| crystal | space group | theory | result |
|---|---|---|---|
| Sc4NCl5 | C2/m | DFT (r2SCAN) | ⟨q_Bader⟩(Sc) 1.57 e; ⟨q_Bader⟩(N) -2.22 e; ⟨q_Bader⟩(Cl) -0.81 e |
| C11H15CuN3O5 | P-1 | r²SCAN+rVV10 | ⟨q_Bader⟩(N) -1.31 e; ⟨q_Bader⟩(H) 0.25 e; ⟨q_Bader⟩(Cu) 1.18 e; ⟨q_Bader⟩(C) 0.48 e; ⟨q_Bader⟩(O) -1.25 e |
| Sr₅InGa₄ | #123 | DFT (r2SCAN) | ⟨q_Bader⟩(Sr) 1.28 e; ⟨q_Bader⟩(In) -1.22 e; ⟨q_Bader⟩(Ga) -1.29 e |
| AuGe2SiP4 | Fmm2 | DFT (r2SCAN) | ⟨q_Bader⟩(Au) -0.19 e; ⟨q_Bader⟩(Ge) 0.69 e; ⟨q_Bader⟩(Si) 2.04 e; ⟨q_Bader⟩(P) -0.81 e |
| Ca2AcSnN | P4/mmm | r²SCAN+rVV10 | ⟨q_Bader⟩(Ca) 1.36 e; ⟨q_Bader⟩(Ac) 1.61 e; ⟨q_Bader⟩(Sn) -2.31 e; ⟨q_Bader⟩(N) -2.03 e |
| HfAu₂Zn | #123 | DFT (r2SCAN) | ⟨q_Bader⟩(Hf) 1.62 e; ⟨q_Bader⟩(Au) -1.07 e; ⟨q_Bader⟩(Zn) 0.52 e |
| BaSr₃Bi₄O₁₂ | #1 | DFT (r2SCAN) | ⟨q_Bader⟩(Ba) 1.58 e; ⟨q_Bader⟩(Sr) 1.63 e; ⟨q_Bader⟩(Bi) 2.24 e; ⟨q_Bader⟩(O) -1.29 e |
| Fe₃P₆O₂₀ | #20 | r²SCAN+U | ⟨q_Bader⟩(Fe) 2.08 e; ⟨q_Bader⟩(P) 3.89 e; ⟨q_Bader⟩(O) -1.48 e |
| Ba2Ag3InGe4 | P-4m2 | DFT (r2SCAN) | ⟨q_Bader⟩(Ba) 1.28 e; ⟨q_Bader⟩(Ag) -0.36 e; ⟨q_Bader⟩(In) 0.26 e; ⟨q_Bader⟩(Ge) -0.44 e |
| SrAg₃Se₃ | #148 | r²SCAN+rVV10 | ⟨q_Bader⟩(Ag) 0.29 e; ⟨q_Bader⟩(Sr) 1.48 e; ⟨q_Bader⟩(Se) -0.79 e |
| Nb₅VW₂ | #139 | DFT (r2SCAN) | ⟨q_Bader⟩(Nb) 0.27 e; ⟨q_Bader⟩(V) 0.28 e; ⟨q_Bader⟩(W) -0.80 e |
| LaFe₂Al | #51 | DFT (r2SCAN) | ⟨q_Bader⟩(La) 1.23 e; ⟨q_Bader⟩(Fe) -0.58 e; ⟨q_Bader⟩(Al) -0.07 e |
| BaSrPd2As4 | Amm2 | DFT (r2SCAN) | ⟨q_Bader⟩(Ba) 1.30 e; ⟨q_Bader⟩(Sr) 1.45 e; ⟨q_Bader⟩(Pd) -0.36 e; ⟨q_Bader⟩(As) -0.51 e |
| La₆Co₂Al | #71 | DFT (r2SCAN) | ⟨q_Bader⟩(La) 0.72 e; ⟨q_Bader⟩(Co) -1.53 e; ⟨q_Bader⟩(Al) -1.24 e |
| K₂Mn(SO₄)₂·2H₂O | #2 | r²SCAN+U | ⟨q_Bader⟩(K) 0.89 e; ⟨q_Bader⟩(Mn) 1.63 e; ⟨q_Bader⟩(H) 0.64 e; ⟨q_Bader⟩(S) 4.07 e; ⟨q_Bader⟩(O) -1.41 e |
| Ag₃Sn₂Si₃P₆ | #217 | DFT (r2SCAN) | ⟨q_Bader⟩(Ag) 0.09 e; ⟨q_Bader⟩(Sn) 0.72 e; ⟨q_Bader⟩(Si) 2.06 e; ⟨q_Bader⟩(P) -1.31 e |
| Ni(C2H8N2)(C2O4) | C2/m | r²SCAN+rVV10 | ⟨q_Bader⟩(N) -1.12 e; ⟨q_Bader⟩(H) 0.23 e; ⟨q_Bader⟩(Ni) 1.28 e; ⟨q_Bader⟩(C) 1.03 e; ⟨q_Bader⟩(O) -1.24 e |
| Y2RuIrZn | Imm2 | DFT (r2SCAN) | ⟨q_Bader⟩(Y) 1.63 e; ⟨q_Bader⟩(Ru) -1.34 e; ⟨q_Bader⟩(Ir) -1.80 e; ⟨q_Bader⟩(Zn) -0.12 e |
| NaGa2PaI8 | P2/m | r²SCAN+rVV10 | ⟨q_Bader⟩(Na) 0.87 e; ⟨q_Bader⟩(Ga) 0.57 e; ⟨q_Bader⟩(Pa) 2.12 e; ⟨q_Bader⟩(I) -0.52 e |
| ZrTi5N6 | C2/m | DFT (r2SCAN) | ⟨q_Bader⟩(Zr) 2.06 e; ⟨q_Bader⟩(Ti) 1.82 e; ⟨q_Bader⟩(N) -1.86 e |
| ZrIrGe₂ | #71 | DFT (r2SCAN) | ⟨q_Bader⟩(Zr) 1.65 e; ⟨q_Bader⟩(Ir) -1.47 e; ⟨q_Bader⟩(Ge) -0.09 e |
| manganese selenite | #14 | r²SCAN+U | ⟨q_Bader⟩(Mn) 1.59 e; ⟨q_Bader⟩(Se) 2.05 e; ⟨q_Bader⟩(O) -1.21 e |
| In₂Ta₃Cl₉ | #12 | r²SCAN+rVV10 | ⟨q_Bader⟩(In) 0.81 e; ⟨q_Bader⟩(Ta) 1.43 e; ⟨q_Bader⟩(Cl) -0.66 e |
| K2ScU3O11 | C2/c | r²SCAN+U | ⟨q_Bader⟩(K) 0.87 e; ⟨q_Bader⟩(Sc) 2.16 e; ⟨q_Bader⟩(U) 2.98 e; ⟨q_Bader⟩(O) -1.17 e |
| Y₅Zn₂Se₂ | #64 | DFT (r2SCAN) | ⟨q_Bader⟩(Y) 1.49 e; ⟨q_Bader⟩(Zn) -2.07 e; ⟨q_Bader⟩(Se) -1.67 e |
| LiTlZn2Br6 | C2/c | r²SCAN+rVV10 | ⟨q_Bader⟩(Li) 0.90 e; ⟨q_Bader⟩(Tl) 0.69 e; ⟨q_Bader⟩(Zn) 1.05 e; ⟨q_Bader⟩(Br) -0.61 e |
| potassium metathiosilicate | #2 | r²SCAN+rVV10 | ⟨q_Bader⟩(K) 0.83 e; ⟨q_Bader⟩(Si) 2.68 e; ⟨q_Bader⟩(S) -1.45 e |
| Mg3P2 | R-3c | DFT (r2SCAN) | ⟨q_Bader⟩(Mg) 1.63 e; ⟨q_Bader⟩(P) -2.44 e |
| Ba₂AlSe₄ | #11 | r²SCAN+rVV10 | ⟨q_Bader⟩(Ba) 1.46 e; ⟨q_Bader⟩(Al) 2.20 e; ⟨q_Bader⟩(Se) -1.28 e |
| C₁₅H₁₂O₄ | #4 | r²SCAN+rVV10 | ⟨q_Bader⟩(C) 0.21 e; ⟨q_Bader⟩(H) 0.12 e; ⟨q_Bader⟩(O) -1.15 e |
| TiFeCuGa | F-43m | DFT (r2SCAN) | ⟨q_Bader⟩(Ti) 1.28 e; ⟨q_Bader⟩(Fe) -0.51 e; ⟨q_Bader⟩(Cu) -0.57 e; ⟨q_Bader⟩(Ga) -0.21 e |
| Sr₂Pt₄Zn₃In | #115 | DFT (r2SCAN) | ⟨q_Bader⟩(Sr) 1.44 e; ⟨q_Bader⟩(Pt) -1.12 e; ⟨q_Bader⟩(Zn) 0.34 e; ⟨q_Bader⟩(In) 0.57 e |